ωB97X-D3(BJ) predicts that the reaction of InFI2 with HI to form InI3 and HF in the gas phase has an In–I internuclear separation for the new bond in the first-listed product of 2.60 Å, a Mayer bond order of the new In-I bond in the first product of 1.11, an In Hirshfeld charge (first product) of 0.42 e, a r_H–F (new bond in product 2) of 0.93 Å and a Mayer bond order (MBO) of the newly formed H–F bond in the second product of 0.97.